{"formula": "TiF2 adsorbed on Al-terminated γ-TiAl(110) precovered with 17.5 Al per nm²", "case": "1.37 nm² cell", "xc": "rev-vdW-DF2", "d(Ti_ads–Al_surf), shortest [Å]": 2.74, "d(F_ads–Al_surf), shortest [Å]": 1.84, "r_max(Ti–F), adsorbate-internal bonds [Å]": 2.00}